LaAuSn (space group P-62m) by r2SCAN meta-GGA => formation energy -0.8 eV per atom
Sr2Ca3Pb3 (space group P63/mcm) by r2SCAN+rVV10 => net magnetic moment 0.0 μB per atom
Na2MnKrI4 (space group I-42m) by r2SCAN meta-GGA => volume 44 Å³ per atom
Mn3Fe3Ta2O12 (space group P1) by r2SCAN meta-GGA => density 6.67 g/cm³, cohesive energy 5.92 eV/atom
ordered Ba0.5Ca0.5CO3 (space group C2) by r2SCAN meta-GGA => net magnetic moment 0.0 μB per atom
Y7Mg3H8 (space group P4/mmm) by r2SCAN meta-GGA => net magnetic moment 0.0 μB per atom
SrNiAs (space group P-6m2) by r2SCAN meta-GGA => net magnetic moment 0.0 μB per atom
LiYMn2S4 (space group P2/m) by r2SCAN meta-GGA => formation energy -1.6 eV per atom
LiMnTiI6 (space group P312) by r2SCANh => band gap by r2SCANh 1.56 eV, excess of the least direct gap over the band gap by r2SCANh 0.00 eV
ZrVF6 (space group P6_3/mmc) by r2SCAN+U => net magnetic moment 0.0 μB per atom
CrS (space group R-3) by HSE06 hybrid DFT => calculated band gap 1.6 eV
Ta3GeC (space group Cmcm) by DFT (PBE) => density 14.13 g/cm³, energy above competing phases -17 meV/atom, cohesive energy 7.71 eV/atom, states at Fermi level 0.39 per eV per atom
U3ZrSb5 (space group P6_3/mcm) by r2SCAN meta-GGA => largest atomic moment 2.55 μB, magnetisation 0.39 T, size of the spin polarisation at Fermi level 65 %, lead of parallel spins over the best other order 6 meV per magnetic atom
CsMnFeTe3 (space group C2221) by HSE06 hybrid DFT => calculated band gap 1.0 eV
LiCo(CO3)2 (space group P-31c), no spin by r2SCAN meta-GGA => formation energy -1.5 eV per atom
CaNiO3 (space group Pnma), without spin polarization by r2SCAN+U => volume 10 Å³ per atom
Ti5Se3S3Cl8 (space group P3) by r2SCAN+rVV10 => volume 26 Å³ per atom
ordered CsHg0.5Zn0.5F3 (space group R-3m) by r2SCAN meta-GGA => formation energy -2.5 eV per atom
CsPt3Tl (space group Cmcm) by r2SCAN meta-GGA => formation energy -0.1 eV per atom
VWN2 (space group R3m) by r2SCAN meta-GGA => density 11.18 g/cm³, cohesive energy 6.40 eV/atom, states at Fermi level 0.127 per eV per atom
Na2ZnO2 (space group P21/c) by r2SCAN meta-GGA => calculated band gap 2.0 eV
Na3CuC4 (space group I-4m2) by r2SCAN meta-GGA => density 2.21 g/cm³, energy above competing phases 240 meV/atom, cohesive energy 4.46 eV/atom
Hf4CuBe2 (space group Cmmm) by r2SCAN meta-GGA => volume 17 Å³ per atom
Sr3La2Al2O7(O2)2 (space group I4/mmm) by r2SCAN meta-GGA => volume 13 Å³ per atom